Computed values

With transition-state theory on r2SCAN+rVV10 (no better than guessing on published processes), we obtain for the initial uptake of Mo(CO)6 after the inhibitor benzenethiol (100 Pa; a full layer wherever it stays) on bare Mo(110) surface relative to amorphous SiO₂ with 4.1 OH nm⁻² (under 10 Pa of precursor) (remark: this method missed its lab check on sticking probabilities; first steps on ideal surfaces, not a film's selectivity; one patch of a glass that a learned potential made; the slab has a lower form; this approach missed its lab check on selectivity; uptake on Mo(110) may be too high) a log10(R_Mo(110)/R_SiO₂) for uptake at 150 °C of 3.7, a log10(R_Mo(110)/R_SiO₂) for uptake at 250 °C of 2.4 and a log10(R_Mo(110)/R_SiO₂) for uptake at 350 °C of 1.5.